hexagonal CdMoN2 (space group P63/mmc, hexagonal) was studied in HSE (remark: without LO-TO splitting), where its highest zone-center phonon equals 719 cm⁻¹.

Within GGA-PBEsol, hexagonal rubidium orthoarsenate (space group P63, hexagonal) (remark: without LO-TO splitting) is found to have a highest zone-center phonon of 774 cm⁻¹.